DFT results

At the PBEsol level, the (010) surface of Zr6N5O in C2/m (14.5 Å film) shows a N(E) within ~0.2 eV of E_F of 0.495 states/eV per atom.

According to r2SCAN, CeCuOS in No. 129 has a N(E) within ~0.2 eV of E_F of 0.623 states/eV per atom, a spin polarization around the Fermi energy of 98.20 % and a largest local magnetic moment (spin contribution) of 0.916 μB.

At the HSE06 level, a (11-20) film of WMoGe2 (about 10 Å thick, with C for the outermost Ge) shows a N(E) within ~0.2 eV of E_F of 0.298 states/eV per atom.

At the optB88-vdW level, a (001) slab of IrRh2 in No. 141 (22.8 Å thick film) shows a N(E) within ~0.2 eV of E_F of 1.335 states/eV per atom.

According to HSEsol+SOC, a (100) slab of LaCoBN in No. 129 (16.6 Å thick film) has a N(E) within ~0.2 eV of E_F of 0.170 states/eV per atom.

According to HSE12, the (010) surface of HfZr2MoC4 in C2/m (4.8 Å film) has a N(E) within ~0.2 eV of E_F of 0.249 states/eV per atom.

At the PBEsol level, a (001)-cut slab of In6GaBi2 (around 8 Å in thickness, indices relative to the ordered structure's axes) shows a N(E) within ~0.2 eV of E_F of 0.460 states/eV per atom.

According to mTASK, a (110) slab of Mg3Sc4Cu in No. 123 (11.5 Å thick film) has a N(E) within ~0.2 eV of E_F of 0.849 states/eV per atom.

According to r²SCAN+rVV10, the (11-20) surface of Mo3Ru2Ni in P-6m2 (6.8 Å film) has a N(E) within ~0.2 eV of E_F of 1.006 states/eV per atom.

At the HSE03 level, a (001)-cut slab of Ag4Cu5 (slab thickness ca. 12 Å, Miller indices {531} in the underlying cubic lattice, Rh substitution at the outermost Ag positions) shows a N(E) within ~0.2 eV of E_F of 0.316 states/eV per atom.

At the PBEsol level, AgGa3Al in No. 186 (remark: doubtful) shows a N(E) within ~0.2 eV of E_F of 0.340 states/eV per atom.

According to HSE06, a (001)-cut slab of Co2Pt (~11 Å thick) has a N(E) within ~0.2 eV of E_F of 0.314 states/eV per atom and a largest local magnetic moment (spin contribution) of 2.259 μB.

According to HSE06, a (110)-cut slab of TiNbMnRu (~9 Å thick) has a N(E) within ~0.2 eV of E_F of 0.365 states/eV per atom.

At the r2SCAN level, a (11-20) slab of LaTiNi2Ge2 in No. 164 (8.2 Å thick film) shows a N(E) within ~0.2 eV of E_F of 0.855 states/eV per atom.

According to r2SCAN, the (10-11) surface of ZrCr6Ge6 in P6/mmm (7.6 Å film) (remark: doubtful) has a N(E) within ~0.2 eV of E_F of 0.621 states/eV per atom, a spin polarization around the Fermi energy of 12.79 % and a largest local magnetic moment (spin contribution) of 3.072 μB.

At the PBEsol level, TmHg in No. 221 shows a N(E) within ~0.2 eV of E_F of 4.465 states/eV per atom, a mean Fermi speed of 0.873 10⁵ m/s, a spin polarization around the Fermi energy of -87.55 % and a largest local magnetic moment (spin contribution) of 1.273 μB.

At the optB88-vdW level, a (11-20) slab of YScCu2Ga2 in No. 164 (8.5 Å thick film) shows a N(E) within ~0.2 eV of E_F of 0.777 states/eV per atom.

At the LDA level, a (010) slab of La5YAs6 in No. 12 (6.4 Å thick film) shows a N(E) within ~0.2 eV of E_F of 0.546 states/eV per atom.

At the PBEsol level, the (110) surface of Mg2Y6C in C2/m (11.4 Å film) shows a N(E) within ~0.2 eV of E_F of 1.643 states/eV per atom.

At the WC level, a (100) slab of BaPtNiAl5 in No. 44 (10.3 Å thick film) shows a N(E) within ~0.2 eV of E_F of 0.546 states/eV per atom.

According to PBEsol, a (11-20) slab of Y2SbTe in No. 166 (6.5 Å thick film) has a N(E) within ~0.2 eV of E_F of 0.509 states/eV per atom.

At the vdW-DF2 level, the (101) surface of Ta5Mo4Ni in P4/mmm (9.4 Å film) shows a N(E) within ~0.2 eV of E_F of 1.034 states/eV per atom.

According to r2SCAN, a (100) slab of ZrTiZnGa in No. 119 (6.2 Å thick film) has a N(E) within ~0.2 eV of E_F of 1.005 states/eV per atom.

According to PBEsol, NbV2C2 in No. 166 has a N(E) within ~0.2 eV of E_F of 0.523 states/eV per atom, a Hill shear modulus of 137.6 GPa, a Hill Young's modulus E_H of 348.1 GPa, a C11 of 483.6 GPa, a C12 of 114.2 GPa and a C13 of 148.7 GPa.